Calculated properties

Li8Cu in I4/mmm
functional: r2SCAN
remark: doubtful
volume: 18 Å³/atom

TiHfCa2O6 in I4/m, tetragonal
functional: GLLB-SC
remark: doubtful
hole mass (harmonic mean over directions): 2.352 m_e

MoWS3Se, 2D slab
functional: evGW0@r2SCAN
theoretical band gap: 2.7 eV

Nb2MnFeIr2Al2 in P-4m2
functional: PBEsol
lattice constant a: 4.280 Å
lattice constant c: 6.069 Å
density: 10.98 g/cm³
mean distance to the nearest neighbour: 2.621 Å
shortest distance from Fe to its first shell of neighbours: 2.619 Å
longest distance from Fe to its first shell of neighbours: 2.623 Å

Mn2Ge in P6_3/mmc, hexagonal, (0001) biaxial strain, ε = +0.75%
functional: PBEsol
net moment: 1.4 μB/atom

AlIrY in P-62m, hexagonal
functional: SevenNet-l3i5 (machine-learned potential)
lowest optical phonon at the zone centre (negative if imaginary): 65.32 cm⁻¹

Ga2Rh4CrAl in P4/mmm, tetragonal, 6 GPa
functional: MACE-MPA-0 (machine-learned potential)
volume: 14 Å³/atom

MnAgTe2 in R3m, rhombohedral
functional: SevenNet-l3i5 (machine-learned potential)
remark: not the ground state
energy of formation: -0.1 eV/atom

orthorhombic Cu2BaSe2, (001) biaxial strain, ε = +1.5%
functional: HSE06
onset of strong absorption (10 per μm): 2.848 eV
reflectance at 589 nm: 25.76 %
refractive index at 589 nm: 3.051
extinction coefficient at 589 nm: 0.164
refractive index at 193 nm: 2.061
extinction coefficient at 193 nm: 1.441

Ni4Pt2Pd in C2/m, monoclinic
functional: PBEsol
mean distance from the Pd site to its 12 nearest neighbours: 2.686 Å

V2W2S5Te3 in P3m1, trigonal, using the W2Mo2S5Te3 cell parameters
functional: HLE17
density of states within about 0.4 eV of the Fermi level: 0.270 states/eV per atom
spin polarisation near the Fermi level: 44.37 %
largest spin moment on one atom: 1.888 μB

NiCo2Ru3WTi in I2_12_12_1, orthorhombic
functional: PBEsol
volume: 13 Å³/atom

RuCuZn2 in R-3m
functional: RPA@r2SCAN
energy relative to the P4/mmm structure: 135.0 meV/atom

Bi2S2Se in R3m
functional: r2SCAN+D3(BJ)
remark: without LO-TO splitting
top optical phonon: 257 cm-1

Sc5TiRu8In2 in P2/m
functional: N12
theoretical band gap: 0.0 eV

Ga2MnS2Se2 in P1, triclinic
functional: r2SCAN
transverse speed of sound in a polycrystal: 2.327 km/s
elastic Debye temperature: 269.0 K

Pt6WCr in P-6m2, hexagonal
functional: HISS
remark: doubtful: the cells may be in different spin or electronic states, so their differences needn't come from the stated change
density of states within about 0.2 eV of the Fermi level: 0.466 states/eV per atom

Al5CoIr4 in P4/mmm, tetragonal
functional: r2SCAN
density of states within about 0.2 eV of the Fermi level: 0.182 states/eV per atom
spin polarisation near the Fermi level: 39.97 %
largest spin moment on one atom: 0.793 μB

Pt2HfSe6 in C2/m, monoclinic
functional: rev-vdW-DF2
mean electron mass: 0.57 m_e

InSn4AuSb4 in P2, monoclinic, 1.5 GPa
functional: WC
density of states within about 0.2 eV of the Fermi level: 0.492 states/eV per atom

CaLaFe4Ge4 in P4/mmm
functional: optB86b-vdW+SOC
net moment: 0.2 μB/atom

Mn2NbTi in P4/mmm, tetragonal, using the HfNbMn2 cell parameters
functional: r2SCAN
remark: doubtful
density of states within about 0.2 eV of the Fermi level: 1.074 states/eV per atom
mean Fermi velocity: 3.881 10⁵ m/s
spin polarisation near the Fermi level: -41.24 %
largest spin moment on one atom: 2.898 μB

As2S3 (arsenic(III) sulfide) in P2_1/m, monoclinic, using the Sb2S3 cell parameters
functional: LDA
remark: doubtful
mean electron mass: 0.18 m_e

Y6Mg2N in Fm-3m, cubic
functional: r2SCAN
bulk modulus: 53 GPa